Computed values

1. Ta3W4Mo2 (P-3m1): r²SCAN ΔEf -0.08 eV atom⁻¹
2. calcium arsenide (CaAs2) (Pnma, orthorhombic), (001) surface plane, 10.4 Å film: r²SCAN ⟨dNN⟩ 2.670 angstrom, slab thickness between the outermost nuclei 8.665 angstrom, shortest nearest-neighbor distance 2.475 angstrom